Relaxed structures from a DFT study of these cases:
- a regular C-C bond with added H and OH near the interface of SiO2 on the polar faces of 4H-SiC (model 4)
- a regular C-C bond near the interface of SiO2 on the polar faces of 4H-SiC (model 4)

They can include metastable forms and reference structures, such as a clean host or a free molecule. Learned potentials proposed many of the starting structures, and made any amorphous part.

A periodic cell (C92H10O63Si118, charge +1, net moment 1 μB), relaxed in r2SCAN:
283
Lattice="11.0972 0 0 -0.4268 11.089 0 -0.2095 -0.4619 25.8273" pbc="T T T"
C 8.879 4.113 0.64
C 10.204 9.209 0.551
C 1.638 0.387 0.702
C 9.73 1.116 0.712
C 6.706 1.91 0.681
C 0.756 3.323 0.703
C 7.169 9.955 0.686
C 4.173 10.66 0.734
C 3.762 2.568 0.821
C 5.915 4.709 0.802
C 2.939 5.528 0.771
C -0.052 6.272 0.755
C 8.038 7.026 0.785
C 5.064 7.73 0.82
C 2.175 8.555 0.756
Si 6.308 0.146 1.248
Si 0.343 1.602 1.334
Si 8.444 2.365 1.29
Si 2.472 3.811 1.345
Si 10.587 4.562 1.333
Si 1.672 6.782 1.294
Si 9.761 7.514 1.3
Si 0.796 9.741 1.3
Si 8.913 10.453 1.252
Si 3.341 0.836 1.365
Si 7.621 5.298 1.364
Si 4.637 6 1.352
Si 6.763 8.232 1.378
Si 5.438 3.05 1.506
Si 3.834 8.966 1.503
C 6.341 0.125 3.19
C 0.354 1.594 3.227
C 8.462 2.345 3.208
C 2.482 3.808 3.249
C 10.594 4.552 3.23
C 1.654 6.785 3.212
C 9.757 7.519 3.211
C 0.787 9.721 3.207
C 8.905 10.458 3.178
C 3.346 0.842 3.258
C 5.468 3.055 3.343
C 7.616 5.289 3.257
C 4.648 6.012 3.257
C 6.769 8.252 3.262
C 3.802 8.982 3.34
Si 9.741 1.1 3.831
Si -0.061 6.286 3.835
Si 10.176 9.234 3.837
Si 7.195 9.983 3.837
Si 1.633 0.358 3.854
Si 6.771 1.829 3.877
Si 3.75 2.569 3.9
Si 0.774 3.32 3.858
Si 8.895 4.057 3.864
Si 5.916 4.793 3.901
Si 2.924 5.537 3.853
Si 8.055 7.02 3.861
Si 5.077 7.738 3.901
Si 2.067 8.494 3.869
Si 4.221 10.724 3.883
C 1.634 0.362 5.747
C 9.739 1.101 5.739
C 0.775 3.317 5.749
C 2.921 5.539 5.746
C -0.068 6.279 5.734
C 10.173 9.239 5.734
C 7.192 9.985 5.742
C 6.768 1.835 5.773
C 3.764 2.573 5.78
C 8.894 4.052 5.758
C 5.915 4.795 5.782
C 8.047 7.016 5.754
C 5.065 7.752 5.776
C 2.062 8.499 5.755
C 4.214 10.723 5.769
Si 8.042 0.61 6.399
Si 5.059 1.351 6.407
Si 2.053 2.091 6.383
Si 10.171 2.821 6.386
Si 7.194 3.56 6.402
Si 4.198 4.303 6.383
Si 1.21 5.044 6.363
Si 9.324 5.779 6.373
Si 6.339 6.521 6.392
Si 3.349 7.264 6.375
Si 0.353 8.005 6.37
Si 8.466 8.747 6.368
Si 5.492 9.485 6.387
Si 2.498 10.226 6.375
Si 10.594 10.963 6.368
C 11.019 -0.12 8.266
C 8.035 0.617 8.313
C 5.057 1.349 8.314
C 2.053 2.099 8.276
C 10.171 2.821 8.301
C 7.192 3.563 8.312
C 4.2 4.296 8.274
C 1.211 5.045 8.256
C 9.316 5.777 8.272
C 6.325 6.524 8.278
C 3.349 7.266 8.266
C 0.351 8.006 8.27
C 8.46 8.747 8.268
C 5.493 9.486 8.289
C 2.501 10.229 8.271
Si 1.637 0.372 8.871
Si 9.742 1.095 8.93
Si 3.759 2.575 8.899
Si 0.779 3.335 8.906
Si 8.904 4.057 8.926
Si 5.902 4.8 8.893
Si 2.922 5.534 8.865
Si -0.071 6.268 8.872
Si 8.03 7.015 8.875
Si 5.052 7.765 8.896
Si 2.071 8.501 8.873
Si 10.164 9.247 8.875
Si 7.196 9.978 8.924
Si 4.21 10.703 8.918
Si 6.756 1.849 8.952
C 1.639 0.375 10.741
C 2.926 5.531 10.738
C 9.737 1.093 10.85
C 3.743 2.559 10.796
C 0.777 3.345 10.82
C 8.906 4.06 10.846
C 5.891 4.807 10.78
C -0.069 6.266 10.752
C 8.023 7.012 10.75
C 5.052 7.773 10.793
C 2.07 8.5 10.753
C 10.164 9.248 10.758
C 7.199 9.984 10.838
C 4.217 10.689 10.826
C 6.741 1.865 10.897
Si 1.645 6.765 11.331
Si 9.745 7.508 11.317
Si 0.784 9.74 11.338
Si 3.342 0.812 11.412
Si 0.37 1.601 11.4
Si 5.405 3.113 11.417
Si 2.498 3.822 11.401
Si 7.601 5.291 11.403
Si 4.614 6.053 11.38
Si 6.767 8.251 11.417
Si 6.342 0.113 11.482
Si 8.473 2.342 11.49
Si 10.609 4.583 11.491
Si 3.752 8.965 11.463
Si 8.907 10.441 11.501
C 9.74 7.496 13.136
C 1.65 6.762 13.169
C 0.778 9.753 13.18
C 3.339 0.652 13.291
C 0.402 1.603 13.265
C 5.129 3.34 13.323
C 2.546 3.86 13.32
C 7.596 5.285 13.291
C 4.595 6.088 13.256
C 6.786 8.22 13.316
C 6.364 0.044 13.407
C 8.53 2.342 13.429
C 3.733 8.916 13.439
C 10.635 4.604 13.52
H 3.568 1.65 13.65
C 8.93 10.402 13.555
Si 8.115 7.009 13.816
Si 1.629 0.311 13.865
H 5.636 2.459 13.854
C 3.784 3.304 13.921
Si 5.866 4.939 13.918
Si 2.897 5.629 13.873
Si -0.012 6.484 13.942
Si 5.086 7.725 13.931
Si 1.87 8.441 13.928
Si 10.327 9.07 13.943
Si 9.859 1.082 13.999
Si 0.841 3.299 13.967
Si 4.191 10.619 13.996
Si 8.864 4.126 14.056
Si 7.174 9.865 14.088
Si 7.066 1.557 14.173
O 3.829 2.97 15.238
C 0.363 8.01 15.165
O 8.433 6.988 15.429
O 1.491 0.39 15.517
O 5.734 5.015 15.54
O 2.818 5.584 15.506
O 10.09 1.232 15.631
O 0.979 2.986 15.61
H 2.943 3.035 15.637
O 5.357 7.572 15.558
O 4.265 10.56 15.633
O 7.129 1.828 15.743
O 8.592 4.369 15.673
O 6.807 9.844 15.718
Si 0.504 1.508 16.192
H 0.355 8.065 16.246
Si 8.466 5.778 16.517
Si 5.639 6.299 16.549
Si 5.468 10.14 16.647
Si 2.929 5.564 17.127
Si 6.779 1.786 17.336
O 7.072 6.106 17.341
O 9.813 5.767 17.393
O 4.327 6.333 17.503
O 6.217 0.317 17.589
O 5.624 2.869 17.587
O 1.467 6.118 17.559
O 0.587 1.461 17.774
O 3.268 4.132 17.819
O 4.925 9.133 17.812
O 8.065 1.924 18.299
Si -0.006 6.236 18.254
Si 4.518 3.443 18.621
O -0.333 7.793 18.576
O 10.51 10.403 19.163
Si 0.267 0.889 19.256
Si 4.603 9.623 19.347
O 3.943 -0.267 19.415
O 3.774 2.287 19.42
O 0.057 5.263 19.562
Si -0.004 8.97 19.64
O 5.416 4.328 19.659
O 1.598 9.027 19.785
O 10.171 1.808 19.862
Si 8.549 1.964 19.863
O 5.963 10.075 20.036
O 1.625 0.954 20.121
Si 3.243 0.977 20.163
O 2.264 6.49 20.243
O 4.047 8.391 20.245
O 7.945 3.388 20.397
Si 2.54 8.04 20.658
O 8.026 0.765 20.825
Si 6.455 3.897 20.849
Si 1.099 5.471 20.77
O 8.242 9.251 20.934
O 10.579 8.491 21.098
Si 7.087 10.351 21.124
O 1.828 4.165 21.395
O 5.82 2.595 21.56
O 3.687 1.082 21.725
O 8.582 6.735 21.724
Si 9.153 8.247 21.801
O 6.54 5.141 21.87
O 0.404 6.183 22.045
O 2.146 8.219 22.233
Si 4.595 2.163 22.502
O 6.564 10.069 22.629
Si 7.491 6.101 22.749
O 3.809 3.513 22.93
Si 2.462 4.369 22.897
Si 1.396 7.023 23.053
O 2.622 5.948 23.311
O 6.634 7.37 23.373
O 9.181 8.553 23.406
Si 6.245 8.933 23.743
O 5.217 1.538 23.868
O 8.234 5.171 23.89
O 4.637 9.026 23.947
O 7.658 2.544 24.043
O 2.966 -0.343 24.134
O 0.978 1.422 24.099
O 10.126 3.266 24.085
O 1.492 3.907 24.077
O -0.02 10.047 24.067
O 0.324 7.456 24.188
Si 10.368 8.673 24.515
Si 8.654 3.729 24.574
Si 1.466 -0.002 24.671
Si 0.473 2.842 24.682
Si 6.274 2.272 24.854
Si 3.461 9.624 24.867
O 7.04 9.446 25.061
O 5.738 3.83 25.211
O 2.447 8.325 25.193
H 9.525 0.664 25.439
H 2.766 5.075 25.508
H -0.267 5.791 25.488
H 7.786 6.565 25.521
H 3.619 2.119 25.554
H 4.797 7.274 25.554

A periodic cell (C92H10O63Si118), relaxed in r2SCAN:
283
Lattice="11.0972 0 0 -0.4268 11.089 0 -0.2095 -0.4619 25.8273" pbc="T T T"
C 8.888 4.111 0.635
C 10.22 9.207 0.551
C 1.65 0.386 0.702
C 9.743 1.115 0.71
C 6.716 1.908 0.681
C 0.766 3.322 0.7
C 7.181 9.957 0.683
C 4.185 10.658 0.735
C 3.774 2.567 0.821
C 5.926 4.707 0.799
C 2.952 5.527 0.767
C -0.038 6.271 0.753
C 8.053 7.025 0.781
C 5.077 7.729 0.818
C 2.187 8.553 0.761
Si 8.927 10.452 1.25
Si 6.32 0.145 1.251
Si 0.357 1.601 1.334
Si 8.455 2.364 1.287
Si 2.484 3.81 1.343
Si 10.598 4.561 1.329
Si 1.686 6.78 1.294
Si 9.776 7.514 1.3
Si 0.81 9.741 1.303
Si 3.355 0.835 1.366
Si 7.634 5.296 1.359
Si 4.651 5.999 1.35
Si 6.778 8.231 1.373
Si 5.452 3.049 1.507
Si 3.849 8.964 1.506
C 6.36 0.123 3.191
C 0.374 1.594 3.225
C 8.48 2.343 3.204
C 2.501 3.808 3.245
C 10.612 4.553 3.226
C 1.673 6.785 3.211
C 9.775 7.52 3.21
C 0.806 9.721 3.208
C 8.923 10.457 3.175
C 3.366 0.841 3.258
C 5.488 3.054 3.342
C 7.634 5.289 3.252
C 4.667 6.012 3.254
C 6.788 8.251 3.258
C 3.822 8.981 3.341
Si 9.761 1.099 3.83
Si -0.043 6.286 3.835
Si 10.195 9.235 3.84
Si 7.215 9.981 3.837
Si 1.653 0.359 3.856
Si 6.791 1.828 3.877
Si 3.77 2.569 3.9
Si 0.793 3.32 3.857
Si 8.914 4.057 3.861
Si 5.936 4.793 3.9
Si 2.943 5.537 3.852
Si 8.073 7.019 3.862
Si 5.099 7.737 3.903
Si 2.087 8.494 3.871
Si 4.242 10.722 3.886
C 1.661 0.364 5.746
C 9.767 1.099 5.732
C 0.799 3.318 5.744
C 2.945 5.539 5.741
C -0.045 6.281 5.729
C 10.198 9.241 5.734
C 7.217 9.98 5.739
C 6.794 1.833 5.77
C 3.79 2.575 5.777
C 8.917 4.053 5.751
C 5.939 4.795 5.777
C 8.069 7.015 5.753
C 5.092 7.75 5.777
C 2.087 8.5 5.753
C 4.24 10.722 5.77
Si 8.072 0.605 6.394
Si 5.084 1.351 6.408
Si 2.081 2.094 6.385
Si 10.193 2.821 6.383
Si 7.219 3.559 6.401
Si 4.224 4.304 6.383
Si 1.233 5.047 6.361
Si 9.348 5.779 6.374
Si 6.363 6.517 6.401
Si 3.374 7.264 6.376
Si 0.378 8.006 6.372
Si 8.493 8.745 6.373
Si 5.518 9.483 6.395
Si 2.525 10.228 6.379
Si -0.474 10.965 6.373
C 1.235 5.05 8.245
C -0.037 -0.115 8.271
C 8.076 0.605 8.295
C 5.088 1.35 8.312
C 2.087 2.108 8.274
C 10.194 2.821 8.287
C 7.221 3.558 8.302
C 4.228 4.303 8.268
C 9.344 5.777 8.268
C 6.353 6.514 8.29
C 3.379 7.267 8.26
C 0.382 8.01 8.266
C 8.493 8.742 8.27
C 5.524 9.482 8.298
C 2.534 10.232 8.27
Si 1.681 0.384 8.883
Si 9.776 1.096 8.933
Si 6.803 1.835 8.934
Si 3.795 2.589 8.903
Si 0.798 3.341 8.897
Si 8.928 4.058 8.927
Si 5.929 4.783 8.909
Si 2.945 5.538 8.864
Si -0.043 6.274 8.874
Si 8.061 7.009 8.887
Si 5.079 7.756 8.911
Si 2.103 8.502 8.871
Si 10.199 9.252 8.884
Si 7.234 9.974 8.93
Si 4.24 10.705 8.925
C 2.946 5.536 10.726
C -0.041 6.28 10.747
C 2.109 8.504 10.743
C 1.702 0.4 10.758
C 9.782 1.095 10.84
C 6.814 1.828 10.837
C 3.793 2.593 10.8
C 0.789 3.357 10.781
C 8.926 4.063 10.834
C 5.918 4.768 10.806
C 8.053 7.005 10.757
C 5.08 7.753 10.81
C 10.209 9.261 10.76
C 7.248 9.973 10.836
C 4.255 10.696 10.836
Si 1.674 6.774 11.335
Si 9.776 7.522 11.325
Si 0.838 9.757 11.332
Si 3.419 0.871 11.414
Si 0.405 1.624 11.403
Si 5.5 3.026 11.43
Si 2.492 3.838 11.396
Si 7.618 5.281 11.422
Si 4.632 6.016 11.394
Si 6.802 8.246 11.425
Si 6.4 0.101 11.477
Si 8.523 2.34 11.497
Si 10.621 4.598 11.486
Si 3.785 8.966 11.463
Si 8.954 10.457 11.525
C 9.754 7.539 13.141
C 0.436 1.649 13.242
C 1.677 6.791 13.174
C 0.879 9.819 13.153
C 2.362 3.957 13.259
C 7.547 5.264 13.308
C 4.599 5.997 13.269
C 6.809 8.236 13.315
C 6.424 0.085 13.391
C 3.537 0.968 13.357
C 8.543 2.354 13.424
C 5.396 2.908 13.373
C 3.768 8.939 13.443
C 10.583 4.659 13.483
C 8.979 10.437 13.565
H 3.064 3.271 13.75
Si 8.117 7.009 13.822
Si 1.679 0.399 13.876
C 4.261 2.132 13.922
Si 5.816 4.753 13.939
Si 2.877 5.596 13.89
Si -0.004 6.518 13.932
Si 5.13 7.678 13.922
Si 1.9 8.472 13.929
Si 10.381 9.137 13.935
Si 0.755 3.361 13.979
Si 8.856 4.126 14.036
Si 4.298 10.644 13.993
Si 9.912 1.127 14.099
Si 6.897 1.78 14.057
Si 7.217 9.911 14.077
H 4.068 2.281 14.996
C 0.393 8.051 15.15
O 8.448 6.979 15.431
O 1.382 0.221 15.45
O 2.83 5.532 15.52
O 5.412 7.49 15.532
O 10.266 1.322 15.646
O 0.883 3.137 15.58
O 5.632 4.879 15.557
O 4.31 10.622 15.63
O 6.981 1.909 15.676
O 8.588 4.356 15.657
O 6.823 9.836 15.703
H 0.371 8.127 16.23
Si 0.892 1.615 16.31
Si 8.465 5.752 16.5
Si 5.612 6.21 16.525
Si 5.518 10.18 16.643
O 2.556 1.837 16.77
H 2.979 0.979 16.863
Si 2.897 5.565 17.141
Si 6.742 1.851 17.286
O 7.05 6.027 17.299
O 9.794 5.766 17.398
O 1.442 6.176 17.538
O 4.311 6.341 17.476
O 6.303 0.338 17.587
O 5.49 2.828 17.57
O 0.305 1.45 17.813
O 4.907 9.175 17.775
O 3.202 4.22 17.971
Si -0.025 6.246 18.246
O 7.997 2.064 18.292
O -0.377 7.792 18.6
Si 4.449 3.44 18.651
O 10.435 10.395 19.248
Si 0.179 0.895 19.283
Si 4.574 9.634 19.315
O 3.931 -0.237 19.395
O 3.752 2.329 19.548
O 0.053 5.259 19.547
O 5.422 4.314 19.648
Si -0.047 8.971 19.662
O 1.559 9.035 19.783
Si 8.493 1.997 19.857
O 10.1 1.798 19.968
O 5.944 10.007 20.027
O 1.579 0.944 20.117
Si 3.191 0.979 20.174
O 2.247 6.49 20.235
O 4.006 8.395 20.195
O 7.921 3.405 20.464
Si 2.511 8.043 20.634
O 7.913 0.776 20.773
Si 1.092 5.46 20.753
Si 6.418 3.9 20.867
O 8.243 9.276 20.957
O 10.569 8.463 21.127
Si 7.055 10.351 21.105
O 1.825 4.16 21.389
O 5.776 2.609 21.594
O 3.655 1.034 21.746
O 8.551 6.743 21.731
Si 9.136 8.25 21.815
O 6.492 5.153 21.891
O 0.401 6.163 22.041
O 2.141 8.215 22.219
Si 4.555 2.133 22.512
O 6.542 10.07 22.62
Si 7.467 6.097 22.754
Si 2.439 4.365 22.895
O 3.753 3.464 22.974
Si 1.393 7.015 23.032
O 2.625 5.946 23.299
O 6.629 7.37 23.397
O 9.173 8.548 23.424
Si 6.244 8.94 23.742
O 5.202 1.518 23.878
O 8.226 5.159 23.884
O 7.65 2.532 24.041
O 4.636 9.018 23.951
O 2.97 -0.352 24.137
O 1.01 1.434 24.101
O 10.112 3.229 24.085
O 1.442 3.947 24.073
O -0.025 10.059 24.07
O 0.334 7.462 24.177
Si 10.376 8.675 24.512
Si 8.647 3.716 24.567
Si 1.474 0.001 24.671
Si 0.47 2.843 24.68
Si 6.267 2.26 24.848
Si 3.466 9.62 24.871
O 7.038 9.468 25.057
O 5.741 3.823 25.209
O 2.455 8.323 25.2
H 9.54 0.663 25.437
H 2.779 5.076 25.504
H -0.251 5.794 25.485
H 7.806 6.565 25.517
H 3.631 2.117 25.554
H 4.809 7.275 25.552

A periodic cell (C92H10O63Si118, charge -2), relaxed in r2SCAN:
283
Lattice="11.0972 0 0 -0.4268 11.089 0 -0.2095 -0.4619 25.8273" pbc="T T T"
C 10.214 9.213 0.547
C 8.881 4.114 0.625
C 1.647 0.39 0.698
C 9.738 1.117 0.704
C 6.706 1.909 0.666
C 0.76 3.325 0.694
C -0.043 6.274 0.746
C 7.176 9.959 0.682
C 4.18 10.659 0.732
C 3.769 2.569 0.815
C 5.919 4.708 0.792
C 2.948 5.528 0.761
C 8.049 7.027 0.774
C 5.073 7.731 0.814
C 2.182 8.554 0.76
Si 6.315 0.147 1.252
Si 0.352 1.604 1.334
Si 8.447 2.366 1.281
Si 2.48 3.812 1.343
Si 10.592 4.564 1.327
Si 1.681 6.781 1.296
Si 9.772 7.516 1.299
Si 0.806 9.744 1.304
Si 8.921 10.455 1.254
Si 3.351 0.837 1.368
Si 7.628 5.298 1.357
Si 4.647 6 1.352
Si 6.774 8.232 1.375
Si 5.447 3.05 1.504
Si 3.844 8.965 1.508
C 6.357 0.125 3.186
C 0.371 1.595 3.219
C 8.477 2.345 3.194
C 2.498 3.808 3.239
C 10.609 4.553 3.219
C 7.632 5.29 3.244
C 4.665 6.013 3.25
C 1.671 6.785 3.206
C 9.773 7.521 3.203
C 0.804 9.723 3.203
C 8.921 10.458 3.171
C 3.364 0.842 3.253
C 5.486 3.055 3.334
C 6.786 8.252 3.253
C 3.82 8.982 3.337
Si 9.759 1.101 3.833
Si -0.045 6.287 3.839
Si 10.193 9.236 3.844
Si 7.212 9.982 3.842
Si 1.651 0.36 3.861
Si 6.789 1.83 3.881
Si 3.769 2.57 3.904
Si 0.791 3.321 3.861
Si 8.91 4.058 3.863
Si 5.934 4.794 3.904
Si 2.942 5.537 3.857
Si 8.071 7.02 3.866
Si 5.097 7.738 3.908
Si 2.085 8.495 3.875
Si 4.239 10.724 3.891
C 1.661 0.364 5.74
C 9.766 1.099 5.725
C 0.799 3.318 5.738
C 8.917 4.053 5.744
C 2.946 5.539 5.735
C -0.045 6.281 5.723
C 8.07 7.015 5.748
C 2.086 8.5 5.747
C 10.198 9.24 5.729
C 7.217 9.981 5.734
C 6.795 1.834 5.763
C 3.791 2.574 5.77
C 5.94 4.794 5.772
C 5.093 7.75 5.771
C 4.241 10.722 5.764
Si 8.072 0.606 6.402
Si 5.086 1.351 6.418
Si 2.084 2.094 6.393
Si 10.193 2.821 6.388
Si 7.22 3.559 6.41
Si 4.225 4.303 6.392
Si 1.234 5.046 6.368
Si 9.349 5.778 6.381
Si 6.364 6.516 6.408
Si 3.375 7.265 6.381
Si 0.379 8.005 6.379
Si 8.493 8.745 6.379
Si 5.518 9.484 6.403
Si 2.526 10.228 6.386
Si -0.473 10.966 6.379
C 1.239 5.047 8.239
C -0.034 -0.116 8.265
C 8.076 0.605 8.291
C 5.093 1.349 8.305
C 2.095 2.106 8.268
C 10.194 2.819 8.276
C 7.226 3.558 8.3
C 4.234 4.299 8.263
C 9.349 5.775 8.265
C 6.357 6.513 8.285
C 3.381 7.268 8.251
C 0.384 8.007 8.262
C 8.495 8.742 8.264
C 5.524 9.483 8.293
C 2.537 10.232 8.264
Si 1.687 0.386 8.895
Si 9.777 1.096 8.94
Si 3.803 2.585 8.928
Si 0.802 3.333 8.905
Si 8.935 4.055 8.942
Si 5.932 4.78 8.924
Si 2.953 5.535 8.873
Si -0.037 6.267 8.888
Si 8.064 7.008 8.894
Si 5.082 7.756 8.917
Si 2.107 8.502 8.88
Si 10.202 9.251 8.891
Si 7.234 9.975 8.938
Si 4.241 10.709 8.943
Si 6.803 1.837 8.954
C 2.96 5.537 10.71
C 2.113 8.504 10.737
C 1.707 0.398 10.751
C 9.783 1.091 10.832
C 6.814 1.835 10.842
C 3.802 2.592 10.8
C 0.792 3.341 10.76
C 8.941 4.064 10.837
C 5.927 4.767 10.802
C -0.031 6.27 10.751
C 8.06 7.004 10.753
C 5.086 7.755 10.799
C 10.213 9.257 10.754
C 7.249 9.973 10.83
C 4.253 10.701 10.836
Si 1.688 6.764 11.346
Si 9.787 7.515 11.329
Si 0.845 9.761 11.336
Si 0.411 1.624 11.402
Si 2.487 3.841 11.445
Si 7.625 5.276 11.429
Si 4.636 6.012 11.394
Si 6.804 8.247 11.425
Si 6.397 0.109 11.489
Si 3.415 0.886 11.464
Si 8.53 2.34 11.509
Si 5.491 3.034 11.485
Si 10.653 4.581 11.519
Si 3.789 8.967 11.47
Si 8.956 10.455 11.526
C 9.759 7.537 13.14
C 0.432 1.647 13.229
C 2.306 4.009 13.187
C 1.683 6.826 13.171
C 0.874 9.831 13.152
C 7.553 5.27 13.307
C 4.602 6.003 13.257
C 6.808 8.237 13.307
C 6.424 0.092 13.39
C 3.528 0.896 13.375
C 8.572 2.347 13.426
C 5.483 2.921 13.403
C 3.781 8.924 13.429
C 10.587 4.647 13.518
C 8.979 10.435 13.546
Si 1.712 0.432 13.845
Si 2.863 5.545 13.832
Si 8.118 7.009 13.809
Si 5.801 4.734 13.91
Si 0.013 6.513 13.925
Si 5.117 7.672 13.903
Si 1.908 8.487 13.918
Si 10.388 9.14 13.922
Si 6.889 1.826 14.024
Si 0.842 3.348 13.965
Si 8.864 4.125 14.035
Si 4.265 10.65 13.955
Si 9.928 1.133 14.068
C 4.233 2.161 14.081
Si 7.211 9.921 14.06
H 3.461 2.905 14.243
H 4.557 1.84 15.077
C 0.397 8.063 15.146
O 1.454 0.284 15.436
O 8.438 6.99 15.426
O 5.631 4.89 15.543
O 2.81 5.558 15.486
O 5.399 7.507 15.525
O 10.273 1.263 15.63
O 0.985 3.056 15.58
O 4.304 10.571 15.609
O 7.031 1.897 15.671
O 8.581 4.359 15.666
O 6.838 9.825 15.696
H 0.371 8.143 16.226
Si 0.83 1.572 16.36
Si 8.448 5.761 16.484
Si 5.601 6.217 16.498
Si 5.515 10.159 16.606
H 2.993 1.069 16.735
Si 2.896 5.553 17.086
O 2.345 1.576 17.228
Si 6.758 1.824 17.259
O 7.036 6.042 17.294
O 9.771 5.792 17.404
O 1.444 6.152 17.545
O 4.301 6.331 17.463
O 6.306 0.314 17.567
O 5.498 2.791 17.569
O 0.051 1.587 17.824
O 4.904 9.171 17.77
O 3.214 4.19 17.898
Si -0.029 6.261 18.218
O 7.981 2.042 18.319
Si 4.458 3.446 18.614
O -0.353 7.816 18.581
O 10.437 10.429 19.217
Si 0.132 0.951 19.264
Si 4.564 9.659 19.289
O 3.935 -0.204 19.385
O 0.027 5.298 19.548
O 3.774 2.392 19.592
O 5.429 4.343 19.609
Si -0.049 9.007 19.632
O 1.553 9.08 19.793
Si 8.464 2 19.879
O 5.934 10.005 20.023
O 1.55 1.003 20.075
Si 3.164 1.021 20.115
O 10.06 1.779 20.068
O 2.233 6.524 20.243
O 3.994 8.43 20.195
O 7.902 3.421 20.475
Si 2.501 8.079 20.63
Si 1.071 5.496 20.742
O 7.849 0.803 20.812
Si 6.397 3.927 20.843
O 8.234 9.311 20.964
O 10.557 8.491 21.1
Si 7.026 10.366 21.107
O 1.799 4.191 21.381
O 5.742 2.66 21.599
O 3.615 1.054 21.713
O 8.546 6.768 21.725
Si 9.133 8.277 21.8
O 6.478 5.185 21.868
O 0.385 6.193 22.04
O 2.133 8.241 22.222
Si 4.514 2.145 22.485
O 6.519 10.068 22.623
Si 7.464 6.107 22.739
Si 2.406 4.383 22.887
O 3.705 3.465 22.984
Si 1.385 7.038 23.027
O 2.61 5.962 23.297
O 6.628 7.371 23.403
O 9.173 8.568 23.413
Si 6.236 8.938 23.744
O 5.176 1.531 23.855
O 8.223 5.154 23.861
O 7.63 2.534 24.03
O 4.629 9.008 23.957
O 2.967 -0.355 24.133
O 1.032 1.45 24.099
O 10.093 3.201 24.081
O 1.395 3.98 24.061
O -0.035 10.08 24.07
O 0.328 7.483 24.177
Si 10.368 8.692 24.51
Si 8.633 3.712 24.557
Si 1.476 0.01 24.67
Si 0.46 2.848 24.676
Si 6.243 2.262 24.832
Si 3.461 9.619 24.872
O 7.032 9.47 25.055
O 5.728 3.828 25.2
O 2.45 8.324 25.198
H 9.536 0.662 25.432
H 3.623 2.117 25.548
H 2.776 5.077 25.498
H -0.253 5.798 25.479
H 7.802 6.569 25.51
H 4.805 7.275 25.55
